Compound & Functional & Remark & Harmonic free energy of adsorption at 10 Pa (200 °C) [eV] & Harmonic free energy of adsorption at 10 Pa (300 °C) [eV] & Harmonic free energy of adsorption at 10 Pa (400 °C) [eV] \\
\hline
atomic Cl adsorbed on N-terminated ε-TaN(10-11) & RPBE//rev-vdW-DF2 & the same calculation in rev-vdW-DF2 missed its lab check on binding energies & -3.27 & -3.06 & -2.86 \\
SiF2 adsorbed on Ni/Si-terminated NiSi(010) (axes b < a < c) & RPBE//rev-vdW-DF2 & the same calculation in rev-vdW-DF2 missed its lab check on binding energies; some starts fell apart, so it may be short-lived & -0.45 & -0.19 & 0.06 \\